We ran PBEsol on r²SCAN geometries on an Sb atom inserted into amorphous Cu₅₀Zr₅₀ (initial guess: largest voids, structure relaxed, mean across sites) (remark: not checked against measurements; a learned potential made the glass; other atoms move most in some hops) and found that its solution energy at the easiest hop's saddle (against bulk Sb) is 0.30 eV. When S on Si's site next to interstitial N in diamond cubic Si [Fd-3m] (charge 0, spin 1/2, about Cs symmetry, nucleus: Si with 4 Si at 2.36 to 2.37 Å, 5.91 Å from the atom with the most spin, mean of 2 alike) is calculated with r²SCAN on HSE06 geometries (remark: the cell is far too small for this state; the isotropic part lacks core polarization), the isotropic ²⁹Si hyperfine coupling a is -19.8 MHz and the axial ²⁹Si hyperfine coupling b (A∥ = a + 2b) is -0.65 MHz. We ran r²SCAN+rVV10 on the reaction Si-O-H* + Sn(NMe2)4 → Si-O-Sn(NMe2)3* + HNMe2 (next cycle's ligand exchange; following O-H* + SiCl4 → O-SiCl3* + HCl and then O-SiCl3* + H2O → O-SiCl2(OH)* + HCl and then O-SiCl2(OH)* + H2O → O-SiCl(OH)2* + HCl and then O-SiCl(OH)2* + H2O → O-Si(OH)3* + HCl; the grafted Si is bonded to one O of the surface) on α-cristobalite SiO2(101) with 4.9 single silanols per nm² (1.63 nm² cell) (remark: not checked against measurements) and found that its adsorption energy before reaction (negative if bound) is -1.50 eV, its reaction energy (from the separated reactants to the separated products) is -1.21 eV, its reaction energy (from the separated reactants to the separated products, at the best site found) is -1.48 eV, its reaction energy (from the separated reactants to the adsorbed products, before desorption) is -2.10 eV and its desorption energy of the gaseous product is 0.89 eV. When a free-standing (001) film of 6 cation layers cut from monoclinic (P21/c) Hf0.5Zr0.5O2 (Hf and Zr in alternate planes, 2×1 cell, bare, doped with 2 Sm for Hf and 1 O vacancy per 53 Å² cell, dopants in the outermost cation layer at the face with the lower vacuum level before doping) is calculated with LDA on r²SCAN+rVV10 geometries (remark: not checked against measurements), the solution energy (taking up bixbyite Sm2O3 and giving off monoclinic HfO2) is -0.549 eV per Sm and the change on doping in the vacuum-level step (face with the higher vacuum level before doping minus face with the lower vacuum level before doping) is 1.38 eV. We ran DFT-r2SCAN on c-SrTiO₃:Nb (Pm-3m) with Nb_Ti on 6.25% of Ti sites, 1.0×10²¹ cm⁻³ (neutral dopants in a periodic supercell, undoped r2SCAN lattice parameters, without SOC) (remark: not checked against measurements; forms that distort the whole host were lower) and found that its shift on doping of the lowest level into which the valence band edge splits is -0.172 eV, its spectral weight of the lowest level into which the valence band edge splits is 10 %, its shift on doping of the second-lowest level into which the valence band edge splits is -0.059 eV and its spectral weight of the second-lowest level into which the valence band edge splits is 90 %. When SiH₂I₂* → SiHI₂* + H* over Si-terminated tetragonal WSi₂(112) in the presence of 6.4 CH per nm² (cell cross-section 1.24 nm^2) is calculated with r²SCAN+rVV10//rev-vdW-DF2 (remark: the same calculation in rev-vdW-DF2 missed its lab check on clean surfaces' barriers; the surface itself rearranges; the layer rearranges into a higher form than its reference, and a lower one may exist; any barrier to entering the layer is left out; the saddle is mainly another motion than the bond's breaking), the energy of the transition state relative to the gas-phase reactant is 0.10 eV. We ran DFT-r2SCAN on Mn diffusion in bulk fcc Rh (remark: this method missed its lab check) and found that its migration barrier of the pair of substitutional Mn and a vacancy on Rh sites is 1.85 eV. When a Zn atom (bonded to 3 O; to 4 O without the defect; 1.58 Å from the defect) at an O vacancy (charge 0; the missing O was bonded to 1 Ga and 2 Zn; nearest metals Zn at 1.6 Å, Zn at 1.6 Å, Ga at 1.6 Å, Zn at 3.3 Å and Zn at 3.4 Å) in a-GaZnO (Ga:Zn = 1:2) is calculated with LAK on r²SCAN geometries (remark: such values missed their lab check; a learned potential made the glass), the quadrupole coupling C_Q of ⁶⁷Zn is -15.5 MHz. We ran r²SCAN+rVV10 on a surface Ti atom (bonded to 6 O; 1.4 Å below the adsorbate-free surface's top heavy atom; one of 2 alike) beside intact adsorbed butanal on hydroxylated anatase TiO₂ (001) facet with 4.7 singly coordinated OH groups per nm² (coverage = 0.78/nm2) (remark: the real surface's full reconstruction is left out; at best metastable, as a reacted form is lower; a bond of the surface opens) and found that its shortest bond length Ti-O is 1.86 Å and its longest bond length Ti-O is 2.17 Å. When near-interface V_O in a Hf₀.₅Zr₀.₅O₂/SiO₂/Si(001) heterostructure (0.1 Å into the amorphous SiO2 from interface 2, the first interface of SiO2 with Hf0.5Zr0.5O2, at a site bonded to 1 Hf + 1 Si + 1 Zr) is calculated with TASK (remark: one site in one model; shallow levels aren't counted), the stable charge with the Fermi level at the VBM of Si is 2 e and the stable charge with the Fermi level at the CBM of Si is 1 e. We ran HSE06-D3(BJ) on r²SCAN+rVV10 geometries on a single Cl atom on a pristine freestanding 1H-WSe₂ monolayer (remark: barely checked against measurements) and found that its binding energy (at its deepest site, against the free atom, positive if bound) is 0.93 eV and its energy relative to ½ Cl2 (at its deepest site) is 0.38 eV. When the third transition state in the aqueous cleavage of the Sn-O bond of SnF3-OSi(OH)3 (a cluster model of a silicate of Sn) by HF with H3O⁺ (3 further explicit waters, etchant at 1 mol/L, its parts already together, a path on which the metal first binds the new group; at this point: Sn-O breaks) is calculated with B3LYP-D4/C-PCM, the Sn-O distance (bond to the leaving group) is 2.821 Å and the magnitude of the imaginary frequency is 66 cm-1. We ran HISS on near-interface W_Si in the SiO₂/Si₃N₄ system (d = 1.2 Å from interface 2 into a-SiO₂, first shell 1 N / 3 O) (remark: one site in one model; a metastable level in HSE06; includes a wider rearrangement of the stack; not converged with the cell's size; the same calculation in HSE06 missed its lab check) and found that its transition level above valence band of amorphous Si3N4 (-1/-2) is 4.23 eV. We ran LDA on rescaled PBEsol geometries on the [011]-oriented step edge on the (100) face of Pt [Fm3̄m] (no reconstruction, monolayer-high, from the (11 1̄ 1) vicinal surface with 15.2 Å wide terraces) (remark: rough, as it depends on the slab's thickness; such dipoles came out smaller than the few measured ones) and found that its step dipole moment per period (positive if it lowers the work function) is 0.062 D. When an O-site vacancy complexed with a F substitutional on O in zircon-type ZrSiO₄ (charge 0, spin 1/2, about Cs symmetry, nucleus: Zr with 6 O at 2.11 to 2.27 Å and 1 F at 2.28 Å, 3.07 Å from the atom with the most spin) is calculated with r²SCAN on HSE06 geometries (remark: this charge is never the stable one), the net spin on the atom (in its Voronoi cell) is 0.234 electrons. We ran RPBE on r²SCAN geometries on vacancy-mediated migration of Sb in Os [P6₃/mmc] (substitutional on the Os site, paired with V_Os) (remark: the same calculation in r2SCAN missed its lab check on differences between solutes) and found that its activation energy of diffusion with equilibrium vacancies is 5.38 eV and its activation energy of diffusion at a fixed vacancy concentration is 2.30 eV.